First-principles data

Within LAK, BeSiSb₂ [I4̄2d, no. 122] is found to have a hole eff. mass (directional harmonic avg.) of 0.179 mₑ.

fluorite CaF₂ was studied in HLE16 (remark: doubtful), where its hole eff. mass (directional harmonic avg.) equals 2.599 mₑ.

Within r2SCAN, Rb₂PoCl₆ [I4/m, no. 87] (remark: doubtful) is found to have a hole eff. mass (directional harmonic avg.) of 2.333 mₑ.

Within r2SCAN, CsPdO₆I [P312, no. 149] (remark: doubtful) is found to have a hole eff. mass (directional harmonic avg.) of 4.114 mₑ.